A15-type V₃Ge; GGA-PBEsol (remark: doubtful); average DOS within approximately ±0.4 eV of the Fermi level 1.146 states/eV per atom
calcium fluoride (CaF₂) (Fm3̄m), (111) face, 12.6 Å thick film; r²SCAN; mean distance to the closest neighbouring atom 2.345 Å; vertical distance between the film's topmost and bottommost nuclei 11.00 Å; smallest interatomic separation 2.338 Å
Hf₂ZrS₆ (C2/m), 2D form, 1-layer; PBE0@PBE; E_vac − E_CBM 4.50 eV
Cu₂NI(100) slab (C2), 7.0 Å thick film; GGA-PBEsol; E_surf 0.41 J m-2
MnNbAs₂, (101̄0)-oriented slab, about 9 Å thick, with bismuth in place of the outermost arsenic; GGA-PBE; work function φ 4.39 eV
Al₃GaAs₃Sb (Pm); r²SCAN; V/N 24.4 Å^3/atom
LaSi₂TaO₈(100) slab (I4̄m2), 3.4 Å thick film; GGA-PBE; ionization potential 6.69 eV
CaF2-type nickel disilicide(111) slab, 15.6 Å thick film; GGA-PBE (remark: doubtful: it includes the strain energy of another functional's geometry); E_surf 0.99 J m-2
lithium gallium sulfide (LiGaS₂) (Pna2₁), (110) face, 10.1 Å thick film; DFT-LDA; ionization potential 5.42 eV
CeMg2Si2-type BaPd₂As₂; GGA-PBEsol; V/N 21.1 Å^3/atom
Hg2SSe (Cm); GGA-PBEsol (remark: doubtful); E_f -0.18 eV/atom
BiSbTe₃ (P2₁/m), 2D form, number of layers: 2; PBEsol+D3(BJ); ionization potential 4.71 eV
Si₅C (P3m1), P_C, 1-in-4 replacement; GFN1-xTB (tight binding); average DOS within approximately ±0.4 eV of the Fermi level 0.141 states/eV per atom
In₃GaTe₂Se₂ (C2); GGA-PBEsol; lattice parameter a 10.53 Å; lattice constant b 8.158 Å; unit cell dimension c 6.674 Å; density 6.190 g/cm3; mean distance to the closest neighbouring atom 2.733 Å; conventional-cell β 129.3 °
RuCoSi₂(110) slab (P4/mmm), 8.1 Å thick film; MACE-MPA-0 (machine-learned potential); E_surf 1.36 J m-2
low quartz (silicon dioxide), (0001) face, 5.4 Å thick film; GGA-PBE (remark: doubtful: it includes the strain energy of another functional's geometry); E_surf 2.22 J m-2; vs experiment: SiO2 (quartz, P3121): mean surface energy 0.78 J/m² (powder)
IrPd3 (Pm-3m); GGA-PBE; density 14.12 g/cm3; mean distance to the closest neighbouring atom 2.770 Å; lattice parameter a 3.918 Å; mean nearest-neighbour (NN) distance of palladium for a coordination number of 12 2.770 Å; mean nearest-neighbour (NN) distance of iridium for a coordination number of 12 2.770 Å
face-centered cubic titanium(001) slab, 4.1 Å thick film; GGA-PBE; average DOS within approximately ±0.2 eV of the Fermi level 1.392 states/eV per atom
wurtzite lithium fluoride, O_F, 1-in-18 replacement; HSE06@PBE; calculated maximum bandgap in the neighbourhood of the Fermi energy 4.248 eV; calculated E_LUMO − E_HOMO 3.763 eV; total spin magnetic moment of the cell 1 Bohr magnetons; largest atomic spin magnetic moment 0.496 Bohr magnetons; vs experiment: undoped LiF (NaCl structure, Fm-3m): band gap 13.6 eV
Mo₂S₃Se (Pm), 2D form, 1-layer; PBE+D3(BJ); E_vac − E_CBM 4.04 eV
ThCd₃, (0001)-oriented slab, about 10 Å thick, with zinc in place of the outermost cadmium; GGA-PBEsol (remark: doubtful); average DOS within approximately ±0.2 eV of the Fermi level 0.629 states/eV per atom
K2TaNbO6 (P4/mmm), Cl substituting for O (next to 2 Ta), 8.33% Cl; GGA-PBE (remark: doubtful); total spin magnetic moment of the cell 0.065 Bohr magnetons; largest atomic spin magnetic moment 0.016 Bohr magnetons
Fe₃Ni (Cmmm); GGA-PBEsol (remark: doubtful); average DOS within approximately ±0.2 eV of the Fermi level 1.032 states/eV per atom; degree of spin polarisation around EF -18.27 %
WMoSe₃Te (P3m1), V_W⁰, supercell of 24 atoms; LAK (remark: doubtful: the moment doesn't fit the electron count, so bands are partly filled on this k-mesh); total spin magnetic moment of the cell 1.875 Bohr magnetons; largest atomic spin magnetic moment 0.370 Bohr magnetons